AlB5N3P3 (space group Cm), neutral B vacancy (site 5 of 5), 36-atom cell, from the pure elements | r2SCAN+D3(BJ) (remark: doubtful: it includes the strain energy of another functional's geometry) | energy of formation 1.8 eV
Mg3Zn2O5 (space group R-3m), neutral Mg vacancy (site 2 of 2), 40-atom cell, from the pure elements | DFT-PBEsol | energy of formation 7.7 eV